Calculated properties

r²SCAN predicts that the scandium hafnium zirconium oxide ScHfZr2O (space group P4/mmm) has a field gradient Vzz (O) of -1.71 ×10²¹ V/m², a field gradient's asymmetry (O) of 0.00, a quadrupole coupling size (O) of 1.06 MHz and a highest NQR line (O) of 0.318 MHz.